DFT results

With r2SCAN+SOC, we obtain for Hf3GeO8 (space group P-4m2) a volume of 10.9 Å³ per atom.
With HSE06@PBE, we obtain for trigonal H2Sb2HfO6 (space group P-3m1) (at 3 GPa) a calculated band gap of 4.80 eV.
Calculations on rhombohedral NaBiS2 (sodium bismuth sulfide) (space group R-3m) (+1.6% biaxial strain in the (0001) plane, other dimensions held) with DFT-LDA (remark: doubtful) yield a hole mass (harmonic mean over directions) of 0.743 m_e.
Calculations on rhombohedral ordered Ga0.25Al0.75P0.25As0.75 (space group R3m) (+2% biaxial strain in the (0001) plane) with GFN1-xTB (tight binding) yield an energy relative to the unstrained cell of 7.036 meV/atom and a mean in-plane stress, positive in tension of 2.483 GPa.